Simulation summary

Formula & Space group & System & Method & E$_{form}$ [eV] \\
\hline
MgCaSr$_{14}$ & P4/mmm & neutral point defect Ca$_{Sr}$ (site 3 of 5), 32-atom host supercell, chemical potentials taken from the elemental phases & GGA-PBEsol & 0.0 \\
WCrCo2 & P4/mmm & neutral C interstitial, 32-atom cell, from the pure elements & r2SCAN+rVV10 & -0.1 \\
MnHf$_2$Ba$_3$O$_9$ & P$\bar{3}$m1 & neutral point defect V$_{O}$ (next to 1 Hf and 1 Mn), 30-atom host supercell, chemical potentials taken from the elemental phases & r²SCAN & 4.4 \\
RbNaTa2O6 & P4/mmm & neutral O vacancy (2-fold site), 30-atom cell, from the pure elements & GGA-PBEsol & 6.0 \\